Computed values

1. β-trisilicon tetranitride (P6<sub>3</sub>/m, no. 176), O at an interstitial site, charge -1, spin 1/2, about Cs symmetry, nucleus: N with 3 Si at 1.70 to 1.77 Å, 2.52 Å from the atom with the most spin, mean of 2 alike: DD-PBE0 on HSE06 geometries (remark: this charge is never the stable one) isotropic ¹⁴N hfcc -1.35 MHz, ¹⁴N anisotropic hyperfine constant b (A∥ = a + 2b) 0.30 MHz, C<sub>Q</sub>(¹⁴N) -2.58 MHz, N↑ − N↓ in the atom's Voronoi cell -0.001 electrons